First-principles data

| Crystal | Symmetry | Case | Method | Remark | Result |
|---|---|---|---|---|---|
| h-BN | P63/mmc | interstitial Zn | r2SCAN+rVV10 with HSE06 band edges | a lower state may be missing | highest stable charge 2 e; lowest stable charge -1 e |
| the reaction MoO(CH3)F3* → MoOF3* + CH3* on Mo(110) | - | - | harmonic transition-state theory on optB88-vdW//rev-vdW-DF2 | the same calculation in rev-vdW-DF2 missed its lab check on barriers | log10 of the forward rate constant in s⁻¹ (200 °C) 10.1; log10 of the forward rate constant in s⁻¹ (300 °C) 10.7; log10 of the forward rate constant in s⁻¹ (400 °C) 11.1; log10 of the backward rate constant in s⁻¹ (300 °C, per site at unit coverages) 4.2 |
| amorphous phase of In-Ga-Zn-O with 3:1:1 cation stoichiometry | - | In atom (bonded to 6 O at 2.10 to 2.61 Å), defect-free, quenched sample 3 | HSE06 on r2SCAN geometries | such values missed their lab check, which had only other elements; a learned potential made the glass; the sign means little, as η is near 1 | quadrupole coupling C_Q of ¹¹⁵In 151 MHz |
| ligand-exchange pathway from Nb(CH3)3Cl2 + Si2H6 to NbH(CH3)3Cl + SiH3SiH2Cl in the gas phase | - | - | transition-state theory with Eckart tunneling on PW6B95-D3(BJ)//ωB97X-D3(BJ) | not checked against measurements | log10 of the rate constant in cm³ molecule⁻¹ s⁻¹ (100 °C, high-pressure limit) -27.8; log10 of the rate constant in cm³ molecule⁻¹ s⁻¹ (200 °C, high-pressure limit) -25.0; log10 of the rate constant in cm³ molecule⁻¹ s⁻¹ (300 °C, high-pressure limit) -23.1; log10 of the rate constant in cm³ molecule⁻¹ s⁻¹ (400 °C, high-pressure limit) -21.7 |
| C | Fd-3m, cubic | Ag in an interstitial position | HSE | a lower state may be missing; not converged with the cell's size; this method missed its lab check on levels | emission width at 300 K (electron capture at charge +1) 0.54 eV |
| short-circuited metal-ferroelectric-metal capacitor of P4mm PbTiO3(001) with SrO-terminated SrRuO3(001) as the metal | - | 17 cation planes thick, ending in TiO2, cubic perovskite SrRuO3 strained to fit the film, abrupt single-domain model, with Sn in place of all the outermost cations at its top interface, polarized toward the top interface, planes counted from the interface that the polarization points away from | r2SCAN+rVV10 | not checked against measurements | mean cation Bader charge in cation plane 7 2.32 e; mean cation Bader charge in cation plane 8 1.44 e; mean cation Bader charge in cation plane 9 2.32 e; mean cation Bader charge in cation plane 10 1.44 e; mean cation Bader charge in cation plane 11 2.32 e; mean cation Bader charge in cation plane 12 1.44 e |
| free pair of neutral chromium and palladium atoms | - | lowest electronic state found, classical scattering by the repulsive part of the potential, by centre-of-mass energy | scalar-relativistic MP2 | not checked against measurements; less sure, as one determinant describes the pair poorly | momentum-transfer cross section (at 100 eV) 3.79 Å²; momentum-transfer cross section (at 300 eV) 2.43 Å²; momentum-transfer cross section (at 1000 eV) 1.37 Å²; momentum-transfer cross section (at 3000 eV) 0.725 Å² |
| perovskite SrHfO3 | - | (001) film at +2% biaxial strain, space group Pnma | r2SCAN+rVV10 | not checked against measurements | effective coordination number of Hf 6; largest displacement of Hf from its ideal site 0.00 Å; largest displacement of O from its ideal site 0.45 Å |
| clean W(110) | - | reaction [C2H3O2]* + AlMe2(OiPr) → Me* + [C2H3O2]AlMe(OiPr)* (AlMe2(OiPr) = isopropoxodimethylaluminium) at a full inhibitor layer of acetic acid (bound by AcOH → C2H3O2* + ½ H2; 7.4 per nm²), less one molecule per cell,, 1.48 nm² cell | r2SCAN+rVV10 | not checked against measurements | transition-state energy (relative to the separated reactants) 1.63 eV; activation barrier (from the adsorbed state) 2.09 eV; reaction energy (from the separated reactants to the adsorbed products) 0.86 eV |
| reaction EtCpH* → (EtCp)* + H* on Al/Co-terminated CoAl(110) | - | EtCpH: 1-ethylcyclopentadiene | rev-vdW-DF2 | this method missed its lab check | activation barrier from the adsorbed reactant 0.60 eV; energy of the transition state relative to the gas-phase reactant -1.40 eV |
| CuAl2 | I4/mcm, tetragonal | Ti at the Cu position, rich limits set by the pure elements or spontaneous vacancies, ignoring other compounds | optB86b-vdW on r2SCAN geometries | not checked against measurements | solution energy (Cu-rich, Ti from bulk Ti) 1.10 eV; solution energy (Al-rich, Ti from bulk Ti) 0.62 eV |
| free pair of neutral nickel and cadmium atoms | - | lowest electronic state found, positive if the Cd end is positive | scalar-relativistic r2SCAN | - | dipole moment (0.3 Å apart) 1.10 D; dipole moment (0.35 Å apart) 0.35 D; dipole moment (0.4 Å apart) 1.64 D; dipole moment (0.45 Å apart) 1.96 D; dipole moment (0.5 Å apart) 0.56 D; dipole moment (0.6 Å apart) 1.20 D |
| amorphous Ga2O3 | - | Ga atom (bonded to 4 O at 1.83 to 1.86 Å), defect-free, quenched sample 3 | r2SCAN with semicore states | such values missed their lab check; a learned potential made the glass | quadrupole coupling C_Q of ⁷¹Ga 30.8 MHz |
| the reaction cyclo[CH(SiH3)CHCHCHCH]* → (Cp)* + SiH3* on Si-terminated NiSi2(111) | - | - | RPBE//rev-vdW-DF2 | - | activation barrier from the adsorbed reactant 1.31 eV; energy of the transition state relative to the gas-phase reactant 1.10 eV |
| decomposition of chemisorbed or physisorbed AlH2(CH2CHCH2) to surface-bound AlH(CH2CHCH2) and H on Al/Rh-terminated RhAl(110) | - | - | optB88-vdW//rev-vdW-DF2 | the same calculation in rev-vdW-DF2 missed its lab check | activation barrier from the adsorbed reactant 0.02 eV; energy of the transition state relative to the gas-phase reactant -3.06 eV |
| amorphous phase of In-Ga-Zn-O with 3:1:2 cation stoichiometry | - | O atom (bonded to 3 In and 1 Zn; 3.62 Å from the defect) at an O vacancy (charge 0; the missing O was bonded to 2 In and 1 Ga; nearest metals Ga at 1.5 Å, In at 1.8 Å, In at 2.5 Å, Ga at 3.4 Å and Zn at 3.5 Å) | LAK on r2SCAN geometries | such values missed their lab check; a learned potential made the glass | quadrupole coupling C_Q of ¹⁷O -2.09 MHz |
| bare NiAl (110) substrate | - | Cl atom (bonded to Si) of intact adsorbed SiH3Cl, coverage 1.08 per nm² | PBEsol ΔSCF on r2SCAN+rVV10 geometries | not checked against measurements; partly dissociated, with a bond stretched by over 18%; at best metastable, as a reacted form is lower | core-level Cl 2p3/2 binding-energy shift (relative to Cl bonded to Si in gaseous SiH3Cl, after adding the adsorbate-free surface's work function) -2.42 eV |
| Cr adatom on suspended graphene with a 5-7 tilt grain boundary (misorientation angle 21.8°) | - | at the transition state for passing through | r2SCAN+rVV10 | - | distance from the sheet's mid-plane 0.10 Å; Bader charge of Cr 1.26 e; Hirshfeld moment of Cr 2.50 μB; net spin moment 3.01 μB; shortest Cr-C distance 1.79 Å; deformation energy of the sheet 8.21 eV |
| LaNi4Si | Cmmm, orthorhombic | r2SCAN structure, axes c < a < b | PBEsol + Boltzmann transport with a constant mean free path | not checked against measurements | transverse orbital magnetoresistance Δρ/ρ (averaged over three axes, with field times mean free path at 100 T nm) 1.6 %; transverse orbital magnetoresistance Δρ/ρ (averaged over three axes, with field times mean free path at 1000 T nm) 42 %; longitudinal orbital magnetoresistance Δρ/ρ (averaged over three axes, with field times mean free path at 100 T nm) 1.0 %; longitudinal orbital magnetoresistance Δρ/ρ (averaged over three axes, with field times mean free path at 1000 T nm) 25 % |
| F dopant at the O site of amorphous In-Ga-O with cation ratio In:Ga = 1:1 | - | at an O site originally bonded to Ga at 1.88 Å, Ga at 1.90 Å, In at 2.18 Å, Fermi level at the conduction band minimum, against ½F2 and ½O2 | HISS | a learned potential made the glass; not checked against measurements; one site in one model; may include the glass's own relaxation | formation energy (charge +1) -0.05 eV; formation energy (charge -1) 0.82 eV |
| WN | Pm-3m | Ni on N's site | RPBE on r2SCAN geometries | not checked against measurements | solution energy (against bulk Ni and N2) 2.43 eV |
| α-cristobalite SiO2(101) surface with 4.9 single silanols/nm² | - | etch step (*O)Si(OH)3 + HF(g) → *OH + SiF(OH)3(g) (HF breaking the last Si-O back bond; once the site has reacted with 2 H2O), 1.63 nm² cell | rev-vdW-DF2//r2SCAN+rVV10 | not checked against measurements | adsorption energy before reaction (negative if bound) -0.71 eV; reaction energy (from the separated reactants to the separated products) 0.31 eV; reaction energy (from the separated reactants to the separated products, at the best site found) 0.21 eV; reaction energy (from the separated reactants to the adsorbed products, before desorption) -0.82 eV; desorption energy of the gaseous product 1.14 eV |
| amorphous phase of In-Ga-Zn-O with 1:3:6 cation stoichiometry | - | O atom (bonded to 1 In, 1 Ga and 2 Zn at 1.90 to 2.19 Å), defect-free, quenched sample 1 | LAK on r2SCAN geometries | such values missed their lab check; a learned potential made the glass | quadrupole coupling C_Q of ¹⁷O 1.58 MHz |
| pristine Si-terminated (001) surface of C11b WSi2 | - | cut with its top layer 1.29 Å above the next (W) layer, primitive surface cell | r²SCAN | - | relaxation of the top interlayer spacing (negative if it contracts) -3.5 % |